Calculated properties

glassy InGaZnO4, Zn atom (bonded to 4 O; 3.54 Å from the defect) at interstitial H (charge -1; as H on metal; nearest metals Zn at 1.6 Å, Ga at 1.7 Å, Zn at 3.0 Å, Zn at 3.2 Å and Ga at 3.3 Å) / HSE06 on r²SCAN geometries (remark: such values missed their lab check; a learned potential made the glass; usually not the lowest form at this charge) / C_Q(⁶⁷Zn): -18.7 MHz